Task: estimate the LDA result for CoAsTe [Pmn2₁] (in the unit cell of IrAsTe).
Answer: N(E) within ~0.2 eV of EF 0.295 states/eV per atom

Task: estimate the r2SCAN+D3(BJ) result for Ba₂HfTaO₆ [P4/mmm].
Answer: N(E) within ~0.2 eV of EF 0.238 states/eV per atom

Task: estimate the r²SCAN result for B2 ZnY [Pm-3m].
Answer: N(E) within ~0.2 eV of EF 0.932 states/eV per atom and Fermi velocity averaged over the Fermi surface 3.625 10⁵ m/s

Q: What does BEEF-vdW give for W₂VMoC₄ [R3m] (in the unit cell of Ti₂VMoC₄)?
A: The N(E) within ~0.2 eV of EF is 0.565 states/eV per atom.

Q: What does HSE give for W₃Ru [Immm]?
A: The N(E) within ~0.2 eV of EF is 0.595 states/eV per atom and the Fermi velocity averaged over the Fermi surface is 5.421 10⁵ m/s.

Q: What does SCAN give for RuPt₂Zn [P4/mmm]?
A: The N(E) within ~0.2 eV of EF is 0.818 states/eV per atom and the Fermi velocity averaged over the Fermi surface is 4.079 10⁵ m/s.

Q: What does HSE give for Mg₃Rh₂Au [Cmmm]?
A: The N(E) within ~0.2 eV of EF is 0.181 states/eV per atom.

Q: What does r2SCAN+rVV10 give for Sn4Ge3Si3 [Imm2]?
A: The N(E) within ~0.2 eV of EF is 0.031 states/eV per atom.

Task: estimate the r2SCAN+rVV10 result for LaScS₂ [P4/mmm] (in the unit cell of LaYS₂).
Answer: N(E) within ~0.2 eV of EF 0.690 states/eV per atom and Fermi velocity averaged over the Fermi surface 5.365 10⁵ m/s

Task: estimate the AM05 result for TiTaNb [I4mm].
Answer: N(E) within ~0.2 eV of EF 1.785 states/eV per atom and Fermi velocity averaged over the Fermi surface 3.251 10⁵ m/s

Task: estimate the LDA result for BiInSb₂Te₆ [Cm].
Answer: N(E) within ~0.2 eV of EF 0.076 states/eV per atom

Task: estimate the r2SCAN+SOC result for ZrPSe [Immm].
Answer: N(E) within ~0.2 eV of EF 0.168 states/eV per atom

Task: estimate the optB88-vdW result for Au₂InZn₃ [P4̄m2] (remark: doubtful).
Answer: N(E) within ~0.2 eV of EF 0.343 states/eV per atom

Q: What does HSE give for Hf₂SSe₂Te [P3m1]?
A: The N(E) within ~0.2 eV of EF is 0.106 states/eV per atom.

Task: estimate the GFN1-xTB (tight binding) result for PbSi₈C [R3m].
Answer: N(E) within ~0.2 eV of EF 0.292 states/eV per atom

Task: estimate the r2SCAN-L result for L12 TiPd₃ (ε_biax = +2% in the (001) plane, all other strains zero).
Answer: N(E) within ~0.2 eV of EF 0.707 states/eV per atom, Fermi velocity averaged over the Fermi surface 1.900 10⁵ m/s, total energy per atom referenced to zero strain 14.05 meV atom⁻¹ and direction-averaged in-plane stress σip (positive for tension) 7.204 GPa